| Crystal | Space group | Case | Functional | Remark | Net moment [μB per atom] | experimental value |
|---|---|---|---|---|---|---|
| cubic VInF3 | #221 | - | PBEsol+U | - | 0.0 | - |
| hexagonal VSe2 (vanadium diselenide) | #194 | same cell size and shape as VS2 | r2SCAN+rVV10 | - | 0.3 | - |
| orthorhombic BaCaV2Ni2Sb4 | #21 | - | DFT (PBEsol) | - | 0.2 | - |
| CrMn2Ru | Fm-3m | - | DFT-LDA | doubtful | 0.9 | - |
| Pb2CoZnO2Se2 | P3m1 | - | HISS | not the ground state | 0.4 | - |
| tetragonal HfV3Ru4 | #123 | - | HSEsol | - | 0.4 | - |
| orthorhombic Mn5Sn | #65 | - | DFT (PBEsol) | - | 0.5 | - |
| rhombohedral YCrF6 | #148 | biaxial ε_∥ = -4.5%, (0001) plane | PBE0 | - | 0.4 | - |
| orthorhombic CuSnO3 (copper stannate) | #51 | - | rVV10 | - | 0.2 | - |
| WRuCoPt | Pmmm | on the lattice of WRuCoNi | DFT (PBEsol) | - | 0.0 | - |
| L12 MnPt3 | - | biaxial ε_∥ = +0.8%, (110) plane | WC | - | 1.1 | unstrained MnPt3 (Cu3Au type, Pm-3m): saturation moment per atom = 1.03 μB (77 K) |
| orthorhombic YRuO3 | #62 | (010) plane strained biaxially by +2.4%, remaining dimensions unchanged | DFT (PBEsol) | - | 0.2 | - |
| hexagonal Co2Si (dicobalt silicide) | #189 | - | rMS-RPBEl | - | 0.7 | - |
| MnNbPt2 | P4/mmm | - | MS-B86bl | - | 0.5 | - |
| Co7Al2 | P-3m1 | - | r2SCAN meta-GGA | - | 1.3 | - |
| cubic TiRuAl2 | #225 | - | r2SCAN meta-GGA | - | 0.1 | - |